DFT results

Compound, Space group, Case, Theory, Remark, Result, measured
rock salt NbC, -, "S dopant on a C site, on 1 of 27 sublattice sites", HSE06, -, electronic density of states near the Fermi level (within about 0.4 eV) 0.299 states/eV per atom, -
Pb4Sn2S5Se, Pm, "P dopant on a S site (site 1 of 5), on 1 of 20 sublattice sites", r2SCAN+rVV10, doubtful: it includes the strain energy of another functional's geometry, energy of substitution 1.6 eV, -
AlB2-type CrB2 (11-20) surface, -, 5.9 Å thick film, r2SCAN+rVV10, -, electronic density of states near the Fermi level (within about 0.2 eV) 0.294 states/eV per atom; near-EF spin polarization -26.52 %; largest atomic spin magnetic moment 0.975 μB, -
Ca2MnI6, P-31m, "nanosheet, 1L nanosheet", rVV10, -, cleavage energy 0.2 J m⁻², -
UMn4P2 (001) surface, P42/mnm, 7.1 Å thick film, r2SCAN, doubtful, net magnetization 1.6 μB/atom, -
MnPtSe4, P2/m, -, rev-vdW-DF2, -, bulk modulus K 44 GPa, -
argutite (GeO2), -, -, DD-r2SCANH+SOC, -, calculated widest gap in the density of states around EF 5.084 eV; calculated energy of the lowest unoccupied state relative to the highest occupied state 5.084 eV, band gap 4.6 eV (rutile)
RbCrVCl6, -, "thin (11-20)-oriented layer, t ≈ 9 Å, outermost Cl atoms replaced with I", SOGGA, -, largest atomic spin magnetic moment 3.592 μB, -
KAuO2 (100) surface, Cmcm, 4.3 Å thick film, WC, -, E_vac − E_VBM 3.4 eV, -
TaNbP2, Pc, "neutral Nb interstitial, 32-atom cell, from the pure elements", vdW-DF3-opt2, doubtful: it includes the strain energy of another functional's geometry, defect formation energy 6.7 eV, -
CdAl4SbAs2PSe, Pm, -, HSE06, -, ρ_calc 4.074 g/cc; average nearest-neighbor distance ⟨dNN⟩ 2.458 angstrom; a 7.095 angstrom; cell parameter along the b axis 4.092 angstrom; c-axis lattice parameter 17.06 angstrom; conventional-cell β 97.93 deg, -
Ca2PdO4, Fd-3m, -, r2SCAN, -, ρ_calc 4.157 g/cc; average nearest-neighbor distance ⟨dNN⟩ 2.089 angstrom; a 9.286 angstrom; average distance d_avg from Pd to the 4 nearest atoms 1.992 angstrom, -
Zr6MoAg, C2/m, "(100) surface, 7.0 Å film", BEEF-vdW, doubtful: it includes the strain energy of another functional's geometry, surface energy 1.7 J m⁻², -
Mg2ZrSc5Ru4, I4/mmm, -, PET-MAD-S 1.6 (machine-learned potential), -, modulus of rigidity (Hill average) 47.11 GPa; aggregate Young's modulus Y (VRH) 117.0 GPa; max. Γ phonon freq. (computed cell) 313.4 cm⁻¹; mixing enthalpy with respect to P4/mmm MgSc3Ru2 and P4/mmm MgZr3Ru2 -42.01 meV per atom; Poisson's ratio (Voigt–Reuss–Hill average) 0.242; longitudinal sound velocity vl (polycrystalline) 4.989 km/s, -
YRh2Ga2 (100) surface, P4/nmm, 4.2 Å thick film, r2SCAN, doubtful, electronic density of states near the Fermi level (within about 0.2 eV) 0.576 states/eV per atom, -
Zr3TaPt2Ge4, Cm, -, r2SCAN, -, Debye temperature from elastic constants 288.2 K, -
CdZn3S3Se (010) surface, Cm, 9.8 Å thick film, HSE06, -, average nearest-neighbor distance ⟨dNN⟩ 2.345 angstrom; film thickness measured between the outermost atomic centers 8.332 angstrom; minimum distance between any two atoms 2.253 angstrom, -
ScInS3, -, "Zr dopant on a Sc site in a sheet, on 1 of 4 sublattice sites", LDA, doubtful, vacuum work function 5.1 eV, -
Hf2NbVN4, P3m1, "O dopant on a N site (next to 3 Nb and 3 V), on 1 of 16 sublattice sites", PBEsol, -, energy of substitution -1.1 eV, -
TiNb2Mo3, Cmm2, -, r2SCAN, -, calculated band gap 0.0 eV, -
Ti2ZnSn, I4/mmm, -, MACE-MPA-0 (machine-learned potential), -, lowest zone-centre optic mode frequency (negative when imaginary) 150.5 cm⁻¹, -
Sr2ZnNAs (100) surface, P21/m, 19.5 Å thick film, rSCAN, -, E_vac − E_VBM 2.3 eV, -
stannite Cu2HgSnTe4, -, "Pd dopant on a Sn site, on 1 of 4 sublattice sites", HSE06, "doubtful: a missing or small moment may come from starting with too little spin, or none", energy of substitution 1.4 eV, -
Rb2PdPtO4, Pm, "neutral Pt vacancy, 32-atom cell, from the pure elements", r2SCAN, -, defect formation energy 3.7 eV, -